First-principles data

- indium substituting for hafnium near the interface of amorphous HfO2 on amorphous In2O3, 0.4 Å into the amorphous HfO2 from interface 1, at a site bonded to 6 O: HISS (remark: one site in one model; shallow levels aren't counted) stable charge state at the a-In2O3 VBM 1 e, q at EF = E_CBM of amorphous In2O3 -1 e